Simulation summary

compound; space group; method; D_calc [g/cm^3]; energy above the lowest-energy combination of other phases [meV atom⁻¹]
TiSn2; P6222; HSE06; 7.69; 87